DFT results

Sn2OF5 (C2/m) (at 300 K) was studied in r2SCAN, where its lattice thermal conductivity equals 1.3 W/(m K), its isotopically pure lattice thermal conductivity equals 1.3 W/(m K), its lattice thermal conductivity in 100 nm grains equals 1.2 W/(m K), its lattice thermal diffusivity equals 0.55 mm²/s, its isochoric heat capacity equals 2.41 MJ/(m³ K) and its heat capacity weighted anharmonic linewidth percent of frequency equals 4.1.

Within r2SCAN, phenakite (beryllium silicate) (600 K) is found to have a lattice thermal conductivity (a) of 19 W/(m K), a lattice thermal conductivity (b) of 19 W/(m K) and a lattice thermal conductivity (c) of 31 W/(m K).

Within r²SCAN+U, monoclinic BiCo₂BP₂O₁₀ (P2₁/m) (300 K) is found to have a lattice thermal conductivity of 3.5 W/(m K), an isotopically pure lattice thermal conductivity of 3.5 W/(m K), a lattice thermal conductivity in 100 nm grains of 2.4 W/(m K), a lattice thermal diffusivity of 1.4 mm²/s, an isochoric heat capacity of 2.46 MJ/(m³ K) and a heat capacity weighted anharmonic linewidth percent of frequency of 2.0.

Within r²SCAN+rVV10, rhombohedral Eu₃As₂S₈ (R3̄c) (300 K) is found to have a lattice thermal conductivity of 0.42 W/(m K), an isotopically pure lattice thermal conductivity of 0.42 W/(m K), a lattice thermal conductivity in 100 nm grains of 0.39 W/(m K), a lattice thermal diffusivity of 0.28 mm²/s, an isochoric heat capacity of 1.52 MJ/(m³ K) and a heat capacity weighted anharmonic linewidth percent of frequency of 6.3.

Within r2SCAN, tetragonal tantalum (P4₂/mnm) (600 K) (remark: metallic, and in good metals electrons carry most of the heat; by r2SCAN, their part is 3.7 W/(m K) at 300 K; the lattice part leaves out scattering by electrons, so may be too high) is found to have a lattice thermal conductivity of 4.2 W/(m K), an isotopically pure lattice thermal conductivity of 4.2 W/(m K), a lattice thermal conductivity in 100 nm grains of 3.2 W/(m K), a lattice thermal diffusivity of 1.9 mm²/s, an isochoric heat capacity of 2.23 MJ/(m³ K) and a heat capacity weighted anharmonic linewidth percent of frequency of 0.82.

Within r2SCAN, rhombohedral ZnSiF₆ (zinc hexafluorosilicate) (R3̄) (300 K) is found to have a lattice thermal conductivity of 4.9 W/(m K), an isotopically pure lattice thermal conductivity of 5.0 W/(m K), a lattice thermal conductivity in 100 nm grains of 3.7 W/(m K), a lattice thermal diffusivity of 1.7 mm²/s, an isochoric heat capacity of 2.84 MJ/(m³ K) and a heat capacity weighted anharmonic linewidth percent of frequency of 2.7.

Within r²SCAN+rVV10, monoclinic Se₂S (P2₁) (300 K) is found to have a lattice thermal conductivity (a) of 0.80 W/(m K), a lattice thermal conductivity (b) of 0.47 W/(m K) and a lattice thermal conductivity (c) of 3.3 W/(m K).

monoclinic CuGeS₃ (P2₁/m) (300 K) was studied in r²SCAN+rVV10 (remark: metallic, and in good metals electrons carry most of the heat; the lattice part leaves out scattering by electrons, so may be too high), where its lattice thermal conductivity equals 6.1 W/(m K), its isotopically pure lattice thermal conductivity equals 6.2 W/(m K), its lattice thermal conductivity in 100 nm grains equals 4.4 W/(m K), its lattice thermal diffusivity equals 3.4 mm²/s, its isochoric heat capacity equals 1.81 MJ/(m³ K) and its heat capacity weighted anharmonic linewidth percent of frequency equals 1.7.